Calculated properties

Compound; System; Theory; Remark; ¹⁷O QCC (C_Q) [MHz]
amorphous InGaZnO4; "O atom (bonded to 1 In, 2 Ga and 1 Zn; 2.64 Å from the defect) at an O vacancy holding two H (charge 0; as two H on metals; the missing O was bonded to 2 Ga and 1 Zn; nearest metals Ga at 1.7 Å, Ga at 1.9 Å, Zn at 2.0 Å, Zn at 3.8 Å and In at 3.9 Å)"; LAK on r²SCAN geometries; "such values missed their lab check; a learned potential made the glass"; 3.03